Simulation summary

- the 180° domain wall on (010) in polar orthorhombic (Pca21) Hf0.875Ti0.125O2, with the tetragonal pattern reversed and the polar layers in register, which is locally Pbca, one random arrangement of 168 sites: r2SCAN on r2SCAN+rVV10 geometries (remark: not checked against measurements) domain wall energy per unit area -11 mJ/m²